First-principles data

Within DFT-r2SCAN, Pd3PtAg2S6 (space group P-3m1) (at 8 GPa) is found to have a theoretical electronic band gap of 0.46 eV. Within GW (G0W0 from PBE), ZnBeTe2 (space group Pmc21) is found to have a theoretical electronic band gap of 2.49 eV.